Computed values

(101) surface of α-cristobalite SiO2 with 4.9 Q³ silanols/nm², band of the umbrella of CH3 bonded to C (one mode per cell) at the reacting site after the step O-MoCl4* + BEt3 → O-MoEtCl3* + BEt2Cl (earlier: MoCl5 binds at O-H and loses Cl as HCl), simulation cell of 1.6 nm²; rev-vdW-DF2 (remark: not checked against measurements; the product may have lower forms); integrated IR absorption intensity per cell, polarised along the surface normal: 8.5 km/mol